amorphous indium gallium oxide with an atomic In:Ga ratio of 1:2, O atom (bonded to 1 In and 2 Ga; 3.48 Å from the defect) at interstitial H (charge -1; as a hydroxyl; nearest metals Ga at 2.4 Å, Ga at 2.4 Å, Ga at 2.5 Å, Ga at 2.7 Å and In at 2.9 Å) by DFT (r2SCAN) (remark: such values missed their lab check; a learned potential made the glass; metals trap two of the electrons, and in HSE06 such forms are almost never as stable as charge +1; includes a lasting rearrangement of the glass) -> ¹⁷O QCC (C_Q) 4.68 MHz, η (EFG) 0.66
dissociation of adsorbed CH3CHCHC into adsorbed CH3CCHC and H on Ir(100) by r2SCAN+rVV10//rev-vdW-DF2 (remark: not checked against measurements) -> reaction energy with each species adsorbed separately -0.26 eV
amorphous gallium zinc oxide with an atomic Ga:Zn ratio of 1:1, Zn atom (bonded to 4 O; to 5 O without the defect; 2.87 Å from the defect) at interstitial H (charge +1; as a hydroxyl; nearest metals Ga at 2.4 Å, Zn at 2.6 Å, Ga at 2.7 Å, Zn at 2.9 Å and Ga at 3.1 Å) by LAK on r2SCAN geometries (remark: such values missed their lab check; a learned potential made the glass; the sign means little, as η is near 1) -> C_Q (e²qQ/h) of ⁶⁷Zn -23.1 MHz
the gas-phase addition MoO2Br2 + SiH3N(CH3)2 → MoO(N(CH3)2)(SiH3O)Br2 by PBE0-D3(BJ)//ωB97X-D3(BJ) (remark: not checked against measurements) -> enthalpy of reaction at 298 K -87.5 kJ/mol
interstitial O near the interface of amorphous HfO2 on monolayer WSe2, 6.8 Å into the amorphous HfO2 from interface 2, bonded to 2 Hf + 1 O at charge 0, bonded to 3 Hf at charge -2 by r2SCAN+rVV10 (remark: one site in one model; shallow levels aren't counted; its depth differs with its charge) -> q (stable for all E_F in the 1L-WSe2 gap) -2 e
InGaZnO4 (R3m) with [Ta_Zn] = 7.7×10²⁰ cm⁻³ (6.25% of all Zn sites), crystalline, Ga and Zn in distinct layers, ordered neutral dopants, lattice constants fixed at pristine r2SCAN values, dopant site symmetry m, SOC neglected by TASK on r2SCAN geometries (remark: not checked against measurements) -> mean position above E_v of the Ta d level in the conduction band 4.53 eV, minimum energy E_min of the Ta d-derived band in the CB (vs. VBM) 4.50 eV, energy above the valence band edge of the top of the Ta d level in the conduction band 4.57 eV, filling fraction of the Ta d band within the conduction band 0.0 %, Ta weight (Ta d level in CB) 68 %
inward diffusion of N at the Si-terminated (021) facet of C49-TiSi2, axes a < c < b, the most weakly bound atom of an adsorbed layer of 4.9 N atoms/nm² (4 per cell), with the others left on the surface, from its most stable site up to 2.37 Å deep to that 2.37 to 4.73 Å deep by BEEF-vdW + harmonic transition-state theory on rescaled rev-vdW-DF2 geometries and vibrations (remark: not checked against measurements; the real surface would probably be partly covered by its own adatoms) -> log10 k (k in s⁻¹) at 200 °C -15.8, log10 k (k in s⁻¹) at 300 °C -10.8, log10 k (k in s⁻¹) at 400 °C -7.3
[TaO(C3H2O4)(OH)3]2- in aqueous media, distorted octahedral, singlet, ligand bound by 2 carboxyl O; ligand, in any protonation state: malonate by ωB97M-V/SMD//B3LYP-D4 with no outer waters -> IAO partial charge of Ta 1.87 e, IAO charge of malonate -1.48 e, average OH ligand charge (IAO) -0.51 e, intrinsic atomic orbital (IAO) partial charge of the oxo ligand -0.85 e, intrinsic atomic orbital (IAO) charge of the most positive hydrogen 0.395 e
monoclinic hafnium oxide (P2_1/c), carbon-on-oxygen substitution neighboring a tantalum-on-hafnium substitution (C_O–Ta_Hf), charge 0, spin 1/2, on the O site with 4 Hf at a mean 2.20 Å, about C1 symmetry, nucleus: Hf with 6 O at 2.03 to 2.25 Å and 1 C at 2.34 Å, 2.34 Å from the atom with the most spin by DD-PBE0 on HSE06 geometries (remark: this charge is never the stable one) -> site spin magnetisation (Voronoi-cell integration) 0.073 electrons
(10-10)-oriented LaCl3 surface, top La atom (originally bonded to 8 Cl) carrying 2 OH (the surface has 2 Cl fewer), cell area 1.96 nm² by r2SCAN+rVV10 -> Bader partial charge on the lanthanum atom 2.18 e, net Bader charge of all ligands -1.44 e, outward displacement Δz of the lanthanum atom -0.30 angstrom, shortest La-surface bond distance, d_min 2.83 angstrom, CN of La to the surface (remaining bonds, excluding ligands) 6
2H-aluminum nitride, titanium-on-aluminum substitution neighboring a zirconium-on-aluminum substitution (Ti_Al–Zr_Al), most stable geometry for each charge state by DFT (r2SCAN) (remark: not checked against measurements) -> lowest of the three principal elastic dipole components, charge +1, Fermi level pinned to the VBM (positive = lattice dilation) 12.8 eV, P_2 (principal elastic dipole components ordered P_1 ≤ P_2 ≤ P_3, positive = expansive), q = +1, E_F = E_VBM 18.0 eV, largest elastic dipole eigenvalue at charge +1, Fermi energy at the valence-band maximum (positive if the lattice expands) 19.0 eV
bare anatase TiO2(001), recoil ejection of O from the surface, O atom 0.01 Å below the topmost atom, with 2 O-Ti bonds to the surface, 10.17 eV recoil along the outward surface normal, 1.28 nm² cell, 0 K, single trajectory by r2SCAN molecular dynamics -> surface-normal KE of O (t = 59.25 fs) 0.86 eV, surface-normal KE of O (t = 73.99 fs) 0.69 eV
reaction Ru(acac)2(CO)2* → Ru(CH3C(O)CC(CH3)O)(acac)(CO)2* + H* on Al-terminated RuAl(100) precovered with 2.5 CH3 per nm², 1.61 nm² cell, acac: acetylacetonate by RPBE//rev-vdW-DF2 (remark: the barrier may be far too high, as the path may not begin at the reactant's lowest pose; any barrier to entering the layer is left out) -> E_TS relative to the gas-phase reactant -0.16 eV
SiO2/GaN(1-100), Ga atom (bonded to 3 N at 1.87 to 1.89 Å; 0.0 Å from the defect's centre; 1.0 Å into the GaN from the interface) at a Ga dangling bond (backed by three N) (charge +1; 1.0 Å into the GaN from the interface) in a stack by r2SCAN ΔSCF on HSE06 geometries (remark: atoms' shifts narrowly missed their lab check; one small model of the interface) -> ΔE_B(Ga 2p) with respect to the mean E_B inside the GaN without the defect 1.66 eV
amorphous In-Ga-Zn-O (In:Ga:Zn = 1:4:1), O atom (bonded to 3 Ga at 1.83 to 1.90 Å), defect-free, melt-quenched sample 4 by LAK on r2SCAN geometries (remark: such values missed their lab check; a learned potential made the glass) -> ¹⁷O QCC (C_Q) 5.42 MHz
Zn-Zr co-doped h-BN-like GaN (8.33% Zn, 8.33% Zr of cation sites), constrained to be planar, in-plane cell vectors of the wurtzite phase's (0001) plane scaled by 0% biaxial strain, one special quasi-random Ga40Zn4Zr4N48 cell by HSE06 on r2SCAN+rVV10 geometries (remark: this method missed its lab check) -> theoretical band-gap energy (counting any defect levels) 2.75 eV
otherwise H-terminated 4H-SiC(0001), reaction H(g) + NH2* → NH* + H2(g) (abstraction by a radical) at a surface Si atom, with an H-terminated Si neighbour, 0.98 nm² supercell by transition-state theory on r2SCAN+rVV10 (remark: this method missed its lab check on barriers) -> log10 r (r in s⁻¹ per free site), from the gas phase at 1 Torr and 1100 °C 3.3, log10 r (r in s⁻¹ per free site), from the gas phase at 1 Torr and 1350 °C 3.6, log10 r (r in s⁻¹ per free site), from the gas phase at 1 Torr and 1600 °C 3.8
zinc blende Si0.5Ge0.5, manganese at an interstitial site (Mn_i), an ordered alloy, charge +1, spin 2, about C3v symmetry, nucleus: Ge with 4 Si at 2.40 Å, 4.8 Å from the atom with the most spin by hybrid DFT (HSE06) (remark: the isotropic part lacks core polarization) -> isotropic hyperfine coupling A_iso of the ⁷³Ge nucleus 2.57 MHz, anisotropic ⁷³Ge hyperfine coupling constant b (A∥ = a + 2b) -0.06 MHz
ordered AlSb0.125As0.875 (F-43m), tungsten-on-aluminum substitution (W_Al), site 16e of an ordered alloy, neighbours 3×As and 1×Sb, ⟨d⟩ = 2.49 Å by hybrid DFT (HSE06) -> W–As nearest-neighbour bond length for charge +1 2.47 angstrom, distance of the W atom from the lattice site, charge +1 0.09 angstrom, W–As nearest-neighbour bond length for charge 0 2.49 angstrom, distance of the W atom from the lattice site, charge 0 0.19 angstrom
near-interface V_As–F defect at Al2O3 on the cation-terminated In0.5Ga0.5As(001) surface, 2.0 Å inside In0.5Ga0.5As from interface 1, the cation-terminated top In0.5Ga0.5As (001) surface capped by Al2O3 by hybrid DFT (HSE06) (remark: one site in one model; includes a wider rearrangement of the stack; not checked against measurements) -> fluorine binding energy (positive when bound, relative to the free atom) for a charge-conserving reaction at q = 0 4.72 eV, fluorine binding energy (positive when bound, relative to the free atom) for a charge-conserving reaction at q = -1 3.84 eV, fluorine binding energy (positive when bound, relative to the free atom) for a charge-conserving reaction at q = -2 4.84 eV, energy released on binding a free F atom when E_F lies at the top of the In0.5Ga0.5As valence band 4.38 eV, energy cost of removing the bound F as a free atom with E_F at mid-gap of In0.5Ga0.5As 4.27 eV, F removal energy referenced to the free atom at E_F = E_v + E_g of In0.5Ga0.5As (positive if bound) 4.53 eV
OsAl (Pm-3m), copper diffusing by the vacancy mechanism, Al sublattice, paired with V_Al, rich limits at the elemental references or the onset of spontaneous vacancy formation, other compounds not considered by PBEsol on r2SCAN geometries (remark: the same calculation in r2SCAN missed its lab check; an upper bound; a lower path may be missing; diffusion in real samples may be far faster) -> Q with thermal equilibrium vacancies (Os-rich limit) 5.40 eV, Q with thermal equilibrium vacancies (Al-rich limit) 6.11 eV
H diffusion along the Σ3 (111)[1-10] symmetric tilt grain boundary in fcc Cu by DFT (r2SCAN) (remark: this method missed its lab check) -> diffusion activation energy along [1-10], including any defect formation 0.36 eV, diffusion activation energy along [11-2], including any defect formation 0.36 eV, minimum activation energy over directions, referenced to bulk diffusion 0.00 eV, activation energy in the easiest direction minus the bulk value, plus the segregation energy 0.00 eV
N on O's site with added H near the interface of amorphous Al2O3 on bixbyite In2O3(001), 7.2 Å into the bixbyite In2O3 from interface 1 by DFT (r2SCAN) (remark: one site in one model; the defect moves or rebonds away from this site; an unsure charge correction; the passivant doesn't stay bonded at the defect; a nearby site is lower; a lower state of another sort isn't counted; not checked against measurements) -> hydrogen binding energy (positive when bound, relative to the free atom) for a charge-conserving reaction at q = +4 2.76 eV
polar orthorhombic (Pca21) Hf0.5Zr0.5O2 with Mg on 6.25% of the cation sites and compensating vacancies on 3.12% of the O sites, (001) film at +2% biaxial strain, one quasi-random Hf15Zr15Mg2O62 cell, uniform polarization reversal through the tetragonal structure by DFT (LDA) (remark: not checked against measurements; the tetragonal structure is distorted) -> energy barrier to polarisation reversal, ΔE_b 31.4 meV per formula unit, E_reversed − E_initial (dopants fixed in place) 3.1 meV per formula unit, half of the polarisation reversal 2P_s along the c-axis 43.7 μC/cm²